DFT results

## reaction Ru(cyclo[CH2CHCHCHCHCH])(cymene)* → Ru(cymene)* + cyclo[CH2CHCHCHCHCH]* on Ru(10-15), cymene: p-cymene
rev-vdW-DF2 results
TS Ru···C distance (bond cleavage): 3.14 Å
TS imaginary mode frequency with a frozen slab (absolute value): 94 cm^-1
net atomic Bader charges summed over the adsorbate in the transition state: -0.63 e
ΔZPE‡ (forward): 0.00 eV

## reaction Ru(chd)(CO)* → Ru(chd)* + CO* on Ru/Si-terminated CsCl-type RuSi(110), chd: 1,3-cyclohexadiene
rev-vdW-DF2 results
TS Ru···C distance (bond cleavage): 2.41 Å
TS imaginary mode frequency with a frozen slab (absolute value): 134 cm^-1
net atomic Bader charges summed over the adsorbate in the transition state: -0.31 e
ΔZPE‡ (forward): -0.04 eV